Simulation summary

| crystal | space group | case | theory | remark | result |
|---|---|---|---|---|---|
| adsorbate-free Ru (0001) facet | - | surface Ru atom (bonded to 9 Ru, and to O of the adsorbate; level with the adsorbate-free surface's top heavy atom; one of 3 alike) beside the adsorbed product of the step H2O → OH* + H* (H2O dissociates at a bond to H), coverage 0.99 × 10¹⁴ cm⁻² | r²SCAN+rVV10 | the product may have lower forms | d$_{min}$(Ru–Ru) 2.59 Å; maximum Ru–Ru bond length 2.73 Å; bond length between surface Ru and adsorbate O 2.17 Å |
| MgF$_{2}$(110) | - | reaction Mg* + 2 F* + SiBr4(g) → Mg vacancy + MgFBr(g) + SiFBr3(g) at a top Mg atom (originally bonded to 5 F), surface area of 1.58 nm² per cell | ωB97M-V//r²SCAN+rVV10 | r2SCAN+rVV10 missed its lab check on which materials etch | total reaction energy per atom removed 5.11 eV |
| GaN | P6$_{3}$mc, No. 186 | ordered alloy formed by replacing 1 out of every 2 Ga atoms with In, wurtzite phase, neutral P3m1 GaInN$_{2}$ cell with complete (0001) layers of In, sheared on the (10-10) plane in the [-12-10] direction, remaining stresses relaxed to zero | HSE06 on r²SCAN geometries | not checked against measurements; earlier instabilities weren't tested | theoretical strength in shear τ$_{th}$ (estimated at the strain of the r²SCAN stress peak) 13.0 GPa |
| gaseous Fe(CO)4 | - | name: tetracarbonyliron | r²SCAN-D4//ωB97X-D3(BJ) | not checked against measurements; the double hybrid and the other functionals disagree; a ground state's spin is unsure | electron affinity (vertical) 1.79 eV |
| 4-layer stack of H-MoTe2 in AbA BcB CaC AcA stacking | - | stacking listed bottom to top, anions in uppercase | HSE06-D3(BJ) on r²SCAN+rVV10 geometries | not checked against measurements | potential step ΔV (upper minus lower vacuum) -105.3 mV; out-of-plane polarization P_2D (positive upward) -0.932 pC/m |
| baddeleyite-type HfO$_{2}$ | - | hafnium-site lithium (LiHf), spin magnetic moments of 1 and 0 μB in charge states 0 and -1, respectively | HISS | such barriers missed their lab check, and real ones can be far lower | E$_{b}$,n (classical, CC diagram, q = 0 before capture) 1.41 eV; Marcus electron-capture barrier, q = 0 1.21 eV |
| isolated Au adatom on the bare TiN(100) surface | - | - | transition-state theory on RPBE with r²SCAN+rVV10's prefactor | the same calculation in r2SCAN+rVV10 missed its lab check on barriers; the program warned about an electronic state; only a scale, as the barrier is under 3 kT | adatom hop rate per path along the easy diffusion direction at 250 °C 4.6e+10 s⁻¹; adatom hop rate per path along the easy diffusion direction at 400 °C 7.7e+10 s⁻¹ |
| gas-phase reaction Hf(NMe2)3(OiPr) → Hf(NMe2)3(OH) + propene | - | - | PBE0-D3(BJ) | not checked against measurements | one-step enthalpic barrier at 298 K 264.4 kJ mol⁻¹; ΔS‡ (298 K, 1 bar), one step 2 J/(mol K) |
| scission of surface-bound CCCHCHCC into surface-bound CHCHCC and C2 on Mo(321) | - | - | optB88-vdW//rev-vdW-DF2 | not checked against measurements | Δ$_{r}$E for separately adsorbed species -0.38 eV |
| dissociation of gaseous BCl(OH)$_{2}$ into BCl(OH) and OH | - | - | PBE0-D3(BJ)//ωB97X-D3(BJ) | not checked against measurements | D_0 6.12 eV |
| amorphous InGaZnO$_{4}$ surface with an OH density of 6.9 nm⁻² | - | reaction O-SnMe3* + H2O → O-SnMe2(OH)* + CH4 (co-reactant's ligand exchange; following O-H* + SnMe4 → O-SnMe3* + CH4; the grafted Sn is bonded to one O of the surface), A = 1.16 nm² per surface cell | transition-state theory on rev-vdW-DF2//r²SCAN+rVV10 | r2SCAN+rVV10 missed its lab check on barriers; a lower path may exist; one patch of a glass that a learned potential made | log10 of the surface reaction rate constant in s⁻¹, starting from the adsorbed state, at 300 °C 1.3; log10 of the surface reaction rate constant in s⁻¹, starting from the adsorbed state, at 400 °C 2.9 |
| Hf$_{2}$CuGe$_{4}$ | Cmcm, No. 63 | structure optimized with r2SCAN, axes chosen so that b > a > c | LAK + Boltzmann transport with a constant mean free path | the same calculation in r2SCAN missed its lab check; so anisotropic that a polycrystal's value can lie far from the mean | single-band carrier concentration at 295 K from the absolute value of the mean R$_{H}$ 0.694 ×10²² cm⁻³; μ$_{Hall}$/ℓ (T = 295 K, MFP ℓ in nm) 3.97 cm² V⁻¹ s⁻¹ |